hydroxylated α-Al2O3(0001) termination with 15.3 μ-OH/nm², C atom (bonded to 3 H and C; one of 8 alike) of intact adsorbed Hf(OiPr)4, θ = 0.73 nm⁻² by PBEsol ΔSCF on r2SCAN+rVV10 geometries (remark: its lab check passed, but had no case like this) → C 1s binding energy (referenced to the vacuum level of the adsorbate-free surface, calibrated to one measured line) 289.32 eV
amorphous InGaZnO4, O atom (bonded to 1 In, 1 Ga and 1 Zn; 3.09 Å from the defect) at interstitial H (charge +1; as a hydroxyl; nearest metals Zn at 2.3 Å, In at 2.5 Å, In at 2.6 Å, Ga at 2.8 Å and Zn at 3.0 Å) by r2SCAN meta-GGA (remark: not checked against measurements; a learned potential made the glass; without the cell's charged background, about 0.2 eV higher per unit of positive charge; with the core hole its sign may differ) → initial-state O 1s core-level binding energy shift relative to the O average in the defect-free film -0.07 eV, initial-state ΔBE(O 1s) vs. the same atom without the defect 0.26 eV
the Ru adatom on hcp Ru(10-11), ideal cut, lowest-energy termination by r2SCAN meta-GGA (remark: not checked against measurements; uses lower magnetic states in which it wasn't relaxed) → Vineyard prefactor for hopping along [010] 2.2 THz, imaginary frequency of the transition state for diffusion along [010] (absolute value) 1.9 THz
AlN (amorphous), reaction Al-N + NH3 → Al-NH2 + H-N of one molecule with one Al-N bond, at one 1.86 Å bond picked for a low product, with the attacked Al bonded to 4 N, and the leaving N to 4 Al at angles of 94°, 101° and 139° to the bond, before the molecule comes by r2SCAN+rVV10 (remark: a learned potential made the glass) → QTAIM charge of the attacked Al center 2.39 e, net atomic charge of the leaving N from Bader analysis -2.36 e
surface reaction MoHI3_ads → MoI3_ads + H_ads on single-crystal Mo(110) by rev-vdW-DF2 → length of the breaking Mo-H bond in the transition state 2.65 Å, ν‡ (magnitude of the imaginary frequency, fixed slab) 650 cm^-1, net Bader charge on the adsorbate in the activated complex -1.38 e, ZPVE correction to the forward barrier height -0.05 eV
niobium metal, Ge-vacancy complex (V(Nb)–Ge(Nb)), at the lowest point of the migration energy curve by RPBE (remark: the same calculation in PBEsol missed its lab check) → trace of the relaxation volume tensor -11.7 Å^3
the reaction MoO2Cl2* + Si* → MoO2Cl* + SiCl* on Mo/Si-terminated tetragonal MoSi2(110) by rev-vdW-DF2 (remark: this method missed its lab check) → activation barrier from reactants adsorbed at infinite separation 0.91 eV
the Zr adatom on Al-terminated L12 Al3Zr(110), ideal cut, lowest-energy termination by r2SCAN meta-GGA (remark: not checked against measurements; uses lower magnetic states in which it wasn't relaxed) → E_f^eff at 300 °C (relative to stoichiometric bulk) 1.03 eV
gas-phase dissociative electron attachment e⁻ + BCl2(Me-amd) → BCl(Me-amd) + Cl⁻, Me-amd: N,N'-dimethylacetamidinato by PBE0-D3(BJ)//ωB97X-D3(BJ) (remark: not checked against measurements) → thermochemical reaction threshold ΔE(0 K) 0.87 eV
amorphous In-Zn oxide (In:Zn = 1:5), O atom (bonded to 4 Zn; 2.97 Å from the defect) at an O vacancy holding one H (charge +1; as H on metal; the missing O was bonded to 4 Zn; nearest metals Zn at 1.8 Å, Zn at 1.8 Å, Zn at 2.4 Å, Zn at 2.9 Å and Zn at 3.1 Å) by HSE06 on r2SCAN geometries (remark: such values missed their lab check; a learned potential made the glass; the sign means little, as η is near 1) → ¹⁷O QCC (C_Q) -1.85 MHz
WSe2 with 4 layers in the bottom-to-top sequence AbA, CaC, AcA, CbC, atomic planes listed from the bottom, A/B/C for anions and a/b/c for cations by r2SCAN+rVV10 (remark: not checked against measurements) → interlayer E_bind (per interface) 22.03 meV/Å², ΔV (top vacuum − bottom vacuum) 0.0 mV, OOP 2D polarization (positive when pointing up) 0.000 pC/m
Hf0.5Zr0.5O2:(Lu,Ta) in the polar Pca2₁ phase, on 12.5% and 12.5% of cation sites respectively, unstressed, disorder represented by a single Hf12Zr12Lu4Ta4O64 quasirandom cell by r2SCAN meta-GGA (remark: not checked against measurements) → mean high-frequency relative permittivity 4.89
intermediate of the gas-phase ligand exchange Pt(MeCp)(CH3)3 + Al(CH3)3 → Pt(CH3)4 + Al(MeCp)(CH3)2, singlet state, old and new bonds both present by ωB97X-D3(BJ) → scissile Pt–C bond distance 2.56 Å, platinum-carbon bond order from Mayer analysis for the bond that the reaction breaks 0.39, scissile Al–C bond distance 2.08 Å, aluminum-carbon bond order from Mayer analysis for the bond that the reaction breaks 0.73, Pt-C internuclear distance for the bond formed in going from reactants to products 2.33 Å, Mayer bond order of the Pt–C bond formed in the reaction 0.40
aqueous [Zr(NO3)(OH)(H2O)5]²⁺ ion, dodecahedral, singlet, ligand bound by 2 O; ligand, in any protonation state: nitrate by B3LYP-D4/C-PCM with no outer waters → shortest zirconium–ligand oxygen bond distance 2.278 Å, longest bond length from Zr to the ligand's O 2.374 Å, length of the Zr–O(H) bond 1.962 Å, shortest Zr–O(aqua) bond length 2.223 Å, greatest zirconium–oxygen bond length to an aqua ligand 2.338 Å
(101) surface of α-cristobalite SiO2 with a single-silanol density of 4.9 nm⁻², surface O atom (bonded to Si; accepting an H bond from N, accepting an H bond from O; level with the adsorbate-free surface's top heavy atom) beside reacted Nb(NtBu)(NEt2)3 (turned into C16H41N4Nb (with H2 from the slab, on O)), θ = 0.61 nm⁻² by r2SCAN ΔSCF on r2SCAN+rVV10 geometries (remark: its lab check passed, but had no case like this; other products may be lower) → O 1s binding energy (referenced to the vacuum level of the adsorbate-free surface, calibrated to one measured line) 535.06 eV, O 1s BE shift from the substrate signal -2.92 eV, O 1s CLS in the initial-state approximation, relative to the substrate peak -2.23 eV, core-hole screening contribution to the O 1s BE shift relative to the substrate signal -0.69 eV
gallium(III) arsenide, Cl on the As site (Cl(As)), charge +1, spin 1/2, about C3v symmetry, nucleus: As with 4 Ga at 2.45 Å, 6.16 Å from the atom with the most spin, mean of 3 alike by r2SCAN on HSE06 geometries (remark: this charge is never the stable one) → ⁷⁵As nuclear quadrupole coupling constant 3.19 MHz, net spin within the atom's Voronoi cell 0.022 electrons